[r2SCAN+rVV10] MgHo₂Se₄ in Fd3̄m: Bader partial charge averaged over Ho sites = 1.91 e, Bader partial charge averaged over Mg sites = 1.66 e, Bader partial charge averaged over Se sites = -1.37 e
[r²SCAN] In₂Y₆ON in Fm3̄m: Bader partial charge averaged over Y sites = 1.41 e, Bader partial charge averaged over In sites = -2.37 e, Bader partial charge averaged over O sites = -1.60 e, Bader partial charge averaged over N sites = -2.13 e